Sn₅Ge₂Si₃ in No. 44 / PET-MAD-S 1.6 (machine-learned potential) / atomic volume 27.8 Å^3/atom
Sr2AuO2Br in R-3m / BLYP / atomic volume 24.8 Å^3/atom
rock-salt HfC in Fm-3m / r²SCAN / atomic volume 12.4 Å^3/atom
Al₂Te₂BrI in No. 8 / rVV10 / atomic volume 34.7 Å^3/atom